Calculated properties

HSE06 defect energies with mass action predicts that a crystal of WS$_{2}$ with tantalum doping of 10^20.5 per cm³, thermally annealed at 425 °C following 950 °C growth at anion share 0.7 under hydrogen at 10^−3.5 bar (remark: hydrogen from H2 or its compound with the anion, whichever gives it the lower chemical potential; an upper limit) has a log10 of the compensating charge per cm³ of 12.
HSE (25% exact exchange in Si, 33% in Ge) defect energies with mass action predicts that gallium-doped germanium grown at 650 °C with a dopant concentration of 10^20.02 cm⁻³ (remark: an upper limit) has a log10 of the compensating charge per cm³ of 12.